DFT results

[r2SCAN on HSE06 geometries] C (Fd-3m), vacancy of C next to a vacancy of C, charge -1, spin 1/2, about Cs symmetry, nucleus: C with 3 C at 1.50 Å, 2.64 Å from the atom with the most spin (remark: may be spin-contaminated; in a test radical the isotropic part was over 25% off the all-electron value): ¹³C isotropic hyperfine parameter a_iso = 258 MHz, axial component b of the carbon-13 hyperfine tensor (A∥ = a + 2b) = 42.2 MHz
[r2SCAN ΔSCF on r2SCAN+rVV10 geometries] α-cristobalite SiO2(101) with 4.9 single silanols per nm², C atom (in C7H14HfN3; bonded to 3 H and N; one of 2 alike) of the adsorbed product of the step O-Hf(C5H5)(NMe2)2* + N2H4 → O-Hf(C5H5)(NMe2)(NHNH2)* + HNMe2 (earlier: HfCp(NMe2)3 binds at O-H and loses NMe2 as HNMe2), coverage 0.61 per nm² (remark: not checked against measurements; the product may have lower forms): C 1s CLS (reference: C bonded to 3 H and 1 N in CpHf(NMe2)3 gas) = 0.39 eV, initial-state shift ΔE_init(C 1s) relative to C bonded to 3 H and N in a free CpHf(NMe2)3 molecule = 0.92 eV, C 1s XPS shift, final-state part (ref. C bonded to 3 H and 1 N in HfCp(NMe2)3 gas) = -0.53 eV
[DD-PBE0 on HSE06 geometries] 4H-SiC, As–Mg defect pair (As_Si–Mg_Si), 4H polytype, charge 0, spin 1/2, on the quasi-cubic site of Si and the quasi-cubic site of Si, about C1 symmetry, nucleus: Mg with 4 C at 2.06 to 2.17 Å, part of the defect, 2.17 Å from the atom with the most spin (remark: the isotropic part lacks core polarization): isotropic HFCC of magnesium-25 = 4.26 MHz, anisotropic ²⁵Mg hyperfine coupling constant b (A∥ = a + 2b) = -3.27 MHz
[HSE06 hybrid DFT] O vacancy in the interface region of SiO2 on relaxed Si0.25Ge0.75(001), 1.6 Å into the amorphous SiO2 from interface 2, at a site bonded to 2 Si (remark: one site in one model; one charge is only metastable; this method missed its lab check): configuration-coordinate difference ΔQ between the +2 and +1 charge states = 4.0 amu^½ Å
[optB88-vdW//rev-vdW-DF2] CH2CH2OH* on Rh(111) at an EtCp precoverage of 1.9 nm⁻², 1.57 nm² cell (remark: the same calculation in rev-vdW-DF2 missed its lab check on clean surfaces): formation energy taking CH4(g), H2O(g) and H2(g) as reference states = 1.47 eV
[HSE06 hybrid DFT] diamond cubic Si (Fd-3m, cubic), N–Se defect pair (N_Si–Se_Si), charge 0, spin 1/2, about C3v symmetry, nucleus: N with 3 Si at 1.83 Å, part of the defect, 4.56 Å from the atom with the most spin (remark: the cell is far too small for this state; sensitive to the k-mesh): PAW-sphere p spin population of the atom = 0.004 electrons
[rev-vdW-DF2] clean alpha-Al2O3 (1-102), ordered monolayer of the carboxylic acid C7H6O2 (R-COOH → RCOO* + H*, R = phenyl, H* on a surface anion), 4.11 molecules per nm², 2 per cell (remark: this kind of calculation missed its lab check; such changes were mostly too negative): ΔΦ (vacuum level shift, no band bending) = -2.00 eV
[HSE06 on r2SCAN geometries] a-InGaZnO (In:Ga:Zn = 1:2:1), Ga atom (bonded to 4 O; 3.56 Å from the defect) at interstitial H (charge -1; as H on metal; nearest metals Ga at 1.7 Å, In at 2.1 Å, Zn at 3.5 Å, Ga at 3.6 Å and Ga at 3.8 Å) (remark: such values missed their lab check; a learned potential made the glass; usually not the lowest form at this charge; includes a lasting rearrangement of the glass): ⁷¹Ga QCC (C_Q) = 28.2 MHz
[DD-r2SCAN] rutile TiO2, Hg-for-Ti substitution (Hg_Ti), net spin 0 μB at charge 0 and 1 μB at charge -1, in a metastable form at charge -1 (remark: one charge is never the lowest (negative U); the carrier changes its orbital on the way; depends on the cell's size; the host also self-traps holes; from an extrapolated curve; such barriers missed their lab check, and real ones can be far lower): Marcus barrier for valence-band hole capture by the -1 charge state = 2.06 eV
[r2SCAN+rVV10] (-111)-oriented monoclinic HfO2 with a hydroxylated surface holding 2.3 terminal OH, 2.3 bridged OH and 2.3 H2O per square nanometre, Xe atom (no bond to the surface) of reacted XeF2 (split into Xe (with no bond to the surface) and 2 × F (on Hf)), coverage 0.76 per nm² (remark: other products may be lower): z − z(top heavy atom of the adsorbate-free surface) = 1.6 Å
[PBEsol on HSE06 geometries] Ge-I, substitutional Ta (Ta_Ge), at the measured lattice, charge -1, spin 1, about Td symmetry, nucleus: Ta with 4 Ge at 2.52 Å, part of the defect and with the most spin (remark: transition-metal guests' couplings missed their lab check; the orbital term is left out, and may be large; the isotropic part lacks core polarization): tantalum-181 axial hyperfine constant (A∥ − a)/2 = 0.00 MHz
[r2SCAN meta-GGA] ZrN (Fm-3m), Pd migration by the interstitial mechanism (remark: not checked against measurements): E_m (3D) = 0.73 eV, formation energy of the highest transition state for Pd migration, referenced to bulk Pd = 8.89 eV, E_int − E_min, with E_int for the true interstitial and E_min for the lowest-energy form, on a host site = 0.61 eV, activation energy for migration as a true interstitial, with no stop on a host atom's site = 0.14 eV